At the r2SCAN+rVV10 level, TlIn2PaCl8 [P2/m, monoclinic] shows an energy per unit area required to peel a layer from the bulk of 9.4 meV/Å², an exfoliation energy per atom of 60 meV per atom and an exfoliation energy without layer relaxation of 12.4 meV/Å².
At the r2SCAN+rVV10 level, WTeSe [C2/m] shows an energy per unit area required to peel a layer from the bulk of 19.9 meV/Å², an exfoliation energy per atom of 69 meV per atom, an exfoliation energy E_exf referenced to a more stable stacking sequence of 20.9 meV/Å², a monolayer density of states at the Fermi level of 0.23 per eV per atom and a monolayer band overlap of 0.36 eV.
At the r2SCAN+rVV10 level, CdIn2I2Cl2 [C2/m, monoclinic] shows an energy per unit area required to peel a layer from the bulk of 16.4 meV/Å², an exfoliation energy per atom of 76 meV per atom and an ionization potential (IP) of the isolated layer of 5.95 eV.
At the r2SCAN+rVV10 level, HfGeBr6 [C2/m, monoclinic] shows an energy per unit area required to peel a layer from the bulk of 13.5 meV/Å², an exfoliation energy per atom of 71 meV per atom, an ionization potential (IP) of the isolated layer of 6.61 eV and a 1L electron affinity of 3.92 eV.
At the r2SCAN+rVV10 level, CrIrTe [Amm2] shows an energy per unit area required to peel a layer from the bulk of 26.4 meV/Å², an exfoliation energy per atom of 65 meV per atom, a monolayer density of states at the Fermi level of 0.48 per eV per atom, a vacuum level shift ΔE_vac across the layer of 0.10 eV and a net moment μ_net of the free-standing layer of 0.29 μB per formula unit.
At the r2SCAN+rVV10 level, PbO [Pmn2_1, orthorhombic] shows an energy per unit area required to peel a layer from the bulk of 22.5 meV/Å², an exfoliation energy per atom of 70 meV per atom and an ionization potential (IP) of the isolated layer of 5.10 eV.
At the r2SCAN+rVV10 level, Sc3SeBr7 [P3m1, trigonal] shows an energy per unit area required to peel a layer from the bulk of 12.9 meV/Å², an exfoliation energy per atom of 59 meV per atom, a vacuum level shift ΔE_vac across the layer of 0.21 eV, an overall nucleus-to-nucleus thickness of the 2D sheet of 3.10 angstrom and a monolayer strain on release from the crystal of 0.2 %.
At the r2SCAN+rVV10 level, Ga2TaNb2S6 [R32, rhombohedral] shows an energy per unit area required to peel a layer from the bulk of 22.9 meV/Å², an exfoliation energy per atom of 60 meV per atom, a monolayer density of states at the Fermi level of 0.23 per eV per atom, a work function of the layer of 4.69 eV and an overall nucleus-to-nucleus thickness of the 2D sheet of 6.63 angstrom.
According to r2SCAN+rVV10, Ba2NiP [Imm2, orthorhombic] has an energy per unit area required to peel a layer from the bulk of 32.8 meV/Å², an exfoliation energy per atom of 146 meV per atom, an exfoliation energy E_exf referenced to a more stable stacking sequence of 35.5 meV/Å², a monolayer density of states at the Fermi level of 0.56 per eV per atom and a vacuum level shift ΔE_vac across the layer of 0.14 eV.
At the r2SCAN+rVV10 level, Sr6RhPt [Amm2] shows an energy per unit area required to peel a layer from the bulk of 46.8 meV/Å², an exfoliation energy per atom of 250 meV per atom, a monolayer density of states at the Fermi level of 0.37 per eV per atom, a vacuum level shift ΔE_vac across the layer of 0.01 eV and an overall nucleus-to-nucleus thickness of the 2D sheet of 4.53 angstrom.
According to r2SCAN+rVV10, Ba2Ni2Ir [R-3m, rhombohedral] has an energy per unit area required to peel a layer from the bulk of 40.2 meV/Å², an exfoliation energy per atom of 125 meV per atom, a monolayer density of states at the Fermi level of 0.55 per eV per atom, a work function of the layer of 2.79 eV and a net moment μ_net of the free-standing layer of 0.77 μB per formula unit.
According to r2SCAN+rVV10, InCrS3 [P2_1/m, monoclinic] has an energy per unit area required to peel a layer from the bulk of 20.4 meV/Å², an exfoliation energy per atom of 48 meV per atom, an ionization potential (IP) of the isolated layer of 6.70 eV and a 1L electron affinity of 5.18 eV.
At the r2SCAN+rVV10 level, ordered FeSe0.5S0.5 [P4mm, tetragonal] shows an energy per unit area required to peel a layer from the bulk of 20.4 meV/Å², an exfoliation energy per atom of 76 meV per atom, a vacuum level shift ΔE_vac across the layer of 0.23 eV, an overall nucleus-to-nucleus thickness of the 2D sheet of 2.71 angstrom and an interlayer d-spacing of the bulk of 5.26 angstrom.
According to r2SCAN+rVV10, Tl2SnAs2O6 [P-3m1, trigonal] has an energy per unit area required to peel a layer from the bulk of 21.7 meV/Å², an exfoliation energy per atom of 53 meV per atom and an exfoliation energy E_exf referenced to a more stable stacking sequence of 28.0 meV/Å².
At the r2SCAN+U+rVV10 level, NiMn2O8 [P-3, trigonal] shows an energy per unit area required to peel a layer from the bulk of 18.6 meV/Å², an exfoliation energy per atom of 36 meV per atom, an ionization potential (IP) of the isolated layer of 8.53 eV and a 1L electron affinity of 7.02 eV.
According to r2SCAN+rVV10, NdSmGeI2 [P3m1, trigonal] (remark: 4f levels left out) has an energy per unit area required to peel a layer from the bulk of 13.3 meV/Å², an exfoliation energy per atom of 43 meV per atom, an exfoliation energy E_exf referenced to a more stable stacking sequence of 13.7 meV/Å² and a vacuum level shift ΔE_vac across the layer of 0.07 eV.
At the r2SCAN+rVV10 level, ThTe2I2 [C2/m, monoclinic] shows an energy per unit area required to peel a layer from the bulk of 14.0 meV/Å², an exfoliation energy per atom of 77 meV per atom and an ionization potential (IP) of the isolated layer of 5.75 eV.
According to r2SCAN+rVV10, DyErGeCl2 [P3m1] (remark: 4f levels left out) has an energy per unit area required to peel a layer from the bulk of 13.8 meV/Å², an exfoliation energy per atom of 39 meV per atom, a vacuum level shift ΔE_vac across the layer of 0.06 eV and an overall nucleus-to-nucleus thickness of the 2D sheet of 6.30 angstrom.
According to r2SCAN+rVV10, BaP15 [P-1, triclinic] has an energy per unit area required to peel a layer from the bulk of 24.6 meV/Å², an exfoliation energy per atom of 48 meV per atom, a monolayer density of states at the Fermi level of 0.34 per eV per atom, a work function of the layer of 4.12 eV and an overall nucleus-to-nucleus thickness of the 2D sheet of 10.11 angstrom.
At the r2SCAN+rVV10 level, Ni2SnTe2 [P6_3/mmc, hexagonal] shows an energy per unit area required to peel a layer from the bulk of 33.4 meV/Å², an exfoliation energy per atom of 86 meV per atom, a monolayer density of states at the Fermi level of 0.47 per eV per atom, a work function of the layer of 5.13 eV and an overall nucleus-to-nucleus thickness of the 2D sheet of 5.30 angstrom.
At the r2SCAN+rVV10 level, Cu2TeCl6 [R-3, rhombohedral] shows an energy per unit area required to peel a layer from the bulk of 16.0 meV/Å², an exfoliation energy per atom of 63 meV per atom and an ionization potential (IP) of the isolated layer of 6.06 eV.
According to r2SCAN+rVV10, SrCaCuZn [R3m, rhombohedral] has an energy per unit area required to peel a layer from the bulk of 45.3 meV/Å², an exfoliation energy per atom of 179 meV per atom, an exfoliation energy E_exf referenced to a more stable stacking sequence of 45.8 meV/Å², a monolayer density of states at the Fermi level of 0.77 per eV per atom and a vacuum level shift ΔE_vac across the layer of 0.11 eV.
According to r2SCAN+rVV10, BaSnF4 [P4/nmm, tetragonal] has an energy per unit area required to peel a layer from the bulk of 19.9 meV/Å², an exfoliation energy per atom of 31 meV per atom and an ionization potential (IP) of the isolated layer of 5.95 eV.
At the r2SCAN+rVV10 level, V4S9Br4 [P4/nmm] shows an energy per unit area required to peel a layer from the bulk of 12.7 meV/Å², an exfoliation energy per atom of 45 meV per atom, an ionization potential (IP) of the isolated layer of 5.77 eV, a 1L electron affinity of 4.83 eV and an overall nucleus-to-nucleus thickness of the 2D sheet of 5.03 angstrom.